Simulation summary

reaction [MoO(OH)3(H2O)] + C6H8O7 ⇌ [MoO(C6H5O7)(H2O)2] + 2 H2O in aqueous solution, ligand, in any protonation state: citrate by PBE0-D3(BJ)/SMD//B3LYP-D4 with 12 explicit outer waters (remark: not checked against measurements, and ωB97M-V/SMD's mean absolute error on binding constants is 2.5 log units) -> decadic logarithm of K_eq at 25 °C 7.5
the aqueous equilibrium [TiO(H2O)5]²⁺ + C3H6O3 ⇌ [Ti(C3H5O3)(OH)(H2O)3]²⁺ + 2 H2O, ligand, in any protonation state: L-lactate by ωB97M-V/SMD//B3LYP-D4 with 12 explicit outer waters (remark: not checked against measurements, and ωB97M-V/SMD's mean absolute error on binding constants is 2.5 log units) -> decadic logarithm of K_eq at 25 °C 3.8, standard reaction Gibbs energy at 25 °C -21.8 kJ mol⁻¹